Calculations on a sheet of Bi2Sb2S3Te3 (Pm) (2 layers) with r2SCAN+D3(BJ) yield a calculated smallest direct gap of 0.815 eV.
Calculations on the point defect Hg$_{\mathrm{Al}}$ in AlNb$_4$C$_2$P (P$\bar{6}$m2, No. 187) (1 in 4) with rMS-RPBEl yield a density of states within about 0.4 eV of the Fermi level of 0.380 states/eV per atom.
Calculations on P substituting for Te in SrAgTeF (P4/nmm) (1 in 8) with r2SCAN+D3(BJ)-ATM (remark: doubtful: it includes the strain energy of another functional's geometry) yield a substitution energy of 1.55 eV.
Calculations on the (100) surface of Cs2TcBr4I2 (I4/mmm) (7.8 Å film) with PET-OMat-S (machine-learned potential) yield a surface energy of 0.05 J/m².
With hybrid DFT (HSE06), we obtain for a neutral Sn-on-Si antisite (site 3 of 13) in Sn3Si13 (Cm) (48-atom cell, Sn-rich) (remark: doubtful: it includes the strain energy of another functional's geometry) a formation energy of 0.23 eV.
With DFT (r2SCAN), we obtain for SrRa$_2$Po$_3$ (P$\bar{3}$m1, No. 164) (remark: without LO-TO splitting) a highest zone-center phonon of 121 cm⁻¹.
Calculations on TlK$_2$PO$_4$ (I$\bar{4}$2m, No. 121) with MS0 yield an electron effective mass of 1.03 electron masses.
Calculations on a neutral Se vacancy (site 4 of 4) in Pb5Sn2Se7 (Immm) (28-atom cell, from the pure elements) with vdW-DF3-opt1 (remark: doubtful: it includes the strain energy of another functional's geometry) yield a formation energy of 2.38 eV.
With DFT (r2SCAN), we obtain for the (001) surface of Ru2CoAl2 (I4/mmm) (14.0 Å film) a surface energy of 1.33 J/m².
Calculations on the point defect V$_{\mathrm{Pt}}$[0] (13-fold site) in Pt$_4$SrB (P6/mmm, No. 191) (36-atom cell) with DFT (PBEsol) yield a density of states within about 0.4 eV of the Fermi level of 0.477 states/eV per atom.
Calculations on Li$_8$SO$_3$ (Pm$\bar{3}$m, No. 221) with DFT (PBEsol) yield a formation energy of -1.65 eV per atom.
Calculations on HfZrTi2Mn2Ru2 (P-4m2) with DFT (r2SCAN) (remark: doubtful) yield a density of states within about 0.4 eV of the Fermi level of 0.732 states/eV per atom, a spin polarisation near the Fermi level of -63.23 %, a largest spin moment on one atom of 1.790 μB, an orbital moment of the most magnetic element of 0.022 μB and an energy of mixing from ZrTiMnRu and HfTiMnRu in the F-43m structure of 1.083 meV/atom.
Calculations on the point defect Y$_{\mathrm{W}}$ in tungstenite (WS$_2$) (P6$_3$/mmc, No. 194) (1 in 8) with rVV10 (remark: doubtful: the moment doesn't fit the electron count, so bands are partly filled on this k-mesh) yield a calculated gap between filled and empty levels of 0.000 eV.
Calculations on the point defect V$_{\mathrm{Se}}$[0] (site 3 of 3) in SnSc$_6$Se$_5$ (C2/m, No. 12) (36-atom cell) with DFT (r2SCAN) yield a density of states within about 0.4 eV of the Fermi level of 0.532 states/eV per atom.
With TM, we obtain for the point defect Rh$_{\mathrm{i}}$[0] in half-Heusler RhHfAs (F$\bar{4}$3m, No. 216) (24-atom cell) a net spin moment of the cell of 1.074 μB and a largest spin moment on one atom of 0.486 μB.
With DFT (r2SCAN), we obtain for the (0 0 1) facet of V$_2$Al$_2$O$_7$ (C2/c, No. 15) (4.8 Å film) a largest spin moment on one atom of 0.806 μB.
Calculations on the (0 1 0) facet of SrLiAs (Pnma, No. 62) (9.0 Å film) with PBEsol+D3 yield an electron affinity of 1.55 eV.
Calculations on the point defect V$_{\mathrm{O}}$[0] (site 5 of 5) in H$_4$MnPO$_5$F (P$\bar{1}$, No. 2) (24-atom cell) with r2SCAN+rVV10 yield a net spin moment of the cell of 10 μB and a largest spin moment on one atom of 4.418 μB.
With DFT (PBEsol), we obtain for ZnPtZr$_4$ (C2/m, No. 12) a volume of 19.5 Å³ per atom.
With MACE-MPA-0 (machine-learned potential), we obtain for Pd4Cu5 (I4/mmm) a lowest optical phonon at the zone centre (negative if imaginary) of 93.53 cm⁻¹.
With DFT (PBEsol), we obtain for the (11$\bar{2}$0) facet of Sc$_2$C (P$\bar{3}$m1, No. 164) (9.9 Å film) a density of states within about 0.2 eV of the Fermi level of 0.845 states/eV per atom.
Calculations on the point defect Ga$_{\mathrm{Si}}$ in Ti$_2$CSi MAX phase (1 in 8) with DFT (PBEsol) yield a substitution energy of 0.25 eV.
Calculations on Ga8RhSe7 (P-3m1) (far pair) with rVV10 yield a calculated widest gap near the Fermi level of 0.441 eV and a calculated gap between filled and empty levels of 0.000 eV.
Calculations on the (1 0 0) facet of Sn$_2$AgPdLa (P4/nmm, No. 129) (6.8 Å film) with DFT (PBEsol) yield a work function of 3.95 eV.
With optB88-vdW, we obtain for the (101) surface of TaSn2 (I4/mcm) (6.5 Å film) (remark: doubtful: the cells may differ in a second way, such as a distortion that only some of them made, so their differences needn't come from the stated change) a work function of 4.42 eV.
With MACE-MPA-0 (machine-learned potential), we obtain for the (1 0 0) facet of ZnP$_2$ (Pna2$_1$, No. 33) (4.6 Å film) a surface energy of 0.57 J/m².
Calculations on K3NaNb4O12 (Im-3m) with mBJ (remark: doubtful) yield a hole mass (harmonic mean over directions) of 1.773 m_e.
With DFT (PBEsol), we obtain for Bi$_6$AgPt (R$\bar{3}$, No. 148) a bulk modulus of 61 GPa.
Calculations on TaNi5 (P2/m) with DFT (PBEsol) yield a density of states within about 0.4 eV of the Fermi level of 0.900 states/eV per atom, a shear modulus (Hill average) of 101.8 GPa, a Young's modulus (Hill average) of 267.1 GPa, a Poisson's ratio (Hill average) of 0.312, a longitudinal speed of sound in a polycrystal of 5.689 km/s and a transverse speed of sound in a polycrystal of 2.972 km/s.
With PET-OMat-S (machine-learned potential), we obtain for the (110) surface of HfS (I41md) (13.1 Å film) a surface energy of 1.43 J/m².
With DFT (r2SCAN), we obtain for the (0 1 0) facet of SrCF (C2/m, No. 12) (4.1 Å film) a calculated band gap of 3.79 eV.
With DFT (PBEsol), we obtain for C substituting for N (site 2 of 2) in In4N2PAs (R3m) (1 in 8) a density of states within about 0.4 eV of the Fermi level of 0.118 states/eV per atom.